DFT results

amorphous InGaZnO4 (cooled at 270 K/ps), O atom (bonded to 2 In and 1 Ga at 1.83 to 2.13 Å), defect-free, quenched sample 1 by HSE06 on r2SCAN geometries (remark: such values missed their lab check; a learned potential made the glass; the sign means little, as η is near 1) → ¹⁷O QCC (C_Q) 4.84 MHz